DFT results

[r²SCAN] AgRuF₆ (011̄2) surface [R3̄, #148], F termination above 2 F: tensile surface stress averaged over directions = 0.2 N/m
[r²SCAN] YCo₄B₄ (101) surface [P4₂/nmc, #137], a half-occupied layer of Y₂B₂ termination above Co: tensile surface stress averaged over directions = 3.5 N/m